Formula  System  Theory  Remark  Result
breakdown of COH already adsorbed on Si-terminated Mo3Si(110) into OH* and adsorbed C  -  r2SCAN+rVV10//rev-vdW-DF2  not checked against measurements  reaction energy at infinite separation of the adsorbed species -0.46 eV
thermal ALD of Ir on Ir(111) from Ir(EtCp)(chd), then chd  doses: 10 Pa for 2 s then 100 Pa for 10 s, with 5 s purges, chd: 1,3-cyclohexadiene  a mean-field microkinetic model on r2SCAN+rVV10//rev-vdW-DF2 (worse than guessing on published processes)  this model missed its lab check; the model has no sink for the precursor's carbon, so any that stays limits growth; no growth of Ir, with solid C favoured; that may be false, as this functional puts deposition too far uphill  net growth per cycle (GPC) of Ir at 400 °C 0.00 atoms/nm²
a stack of pseudomorphic AlAs on GaAs(001)  interface 2  TASK  not checked against measurements  conduction band offset (CBM of AlAs less that of GaAs) 0.18 eV
a-InGaZnO4 (cooling rate 270 K/ps)  Ga atom (bonded to 4 O; 3.98 Å from the defect) at an O vacancy (charge +2; the missing O was bonded to 1 In, 1 Ga and 2 Zn; nearest metals In at 2.2 Å, Ga at 2.4 Å, Zn at 2.4 Å, Zn at 2.5 Å and In at 3.6 Å)  DFT-r2SCAN  not checked against measurements; a learned potential made the glass; without the cell's charged background, about 0.2 eV higher per unit of positive charge; with the core hole its sign may differ  Ga 1s binding energy shift in the initial-state approximation, relative to the Ga mean in the pristine film 0.18 eV; change in the atom's initial-state Ga 1s binding energy on introducing the defect 0.15 eV